First-principles data

Crystal	Symmetry	System	Theory	Remark	Electron effective mass m* [m_e]
TlInF$_6$	R$\bar{3}$, rhombohedral	lattice fixed to that of InRhF$_6$	mBEEF	-	0.55
C16H11BrO	P21/c	at 1.5 GPa	r²SCAN+D3(BJ)	doubtful	5.41
C4H6N6Se3	C2/c	-	LDA	doubtful	5.86
ZnPbMg$_2$Te$_4$	Pm, monoclinic	lattice fixed to that of Mg$_2$HgZnTe$_4$	HSE06	-	0.23
ordered ZnTe$_{0.5}$Se$_{0.5}$	P$\bar{4}$m2, tetragonal	-	PBEsol+U+D4	-	0.09
CH$_2$ClI	Pna2$_1$, orthorhombic	-0.5% equibiaxial strain in (001)	r²SCAN	-	1.35
In$_2$SrS$_4$	I422, tetragonal	-	PBEsol	-	0.27
MnKFrF$_5$	Pmmm, orthorhombic	shear strain of +1.8% between the [001] and [100] directions	PBEsol	doubtful	8.58
2H-WS$_2$	-	shear strain of +2.4% between the [11$\bar{2}$0] and [1$\bar{1}$00] directions	MVS	doubtful	0.55
C$_{12}$H$_{10}$Cl$_2$ZnN$_2$O$_4$	P$\bar{1}$, triclinic	-	r²SCAN+D3(BJ)	-	2.56
ordered Mg$_{0.2}$Zn$_{0.8}$Se$_{0.4}$Te$_{0.6}$	R3m, rhombohedral	uniaxial [11$\bar{2}$0] strain of +2%	r²SCAN	-	0.14
ordered HfSi$_{0.5}$Ge$_{0.5}$O$_4$	I$\bar{4}$m2, tetragonal	-	r²SCAN	-	0.59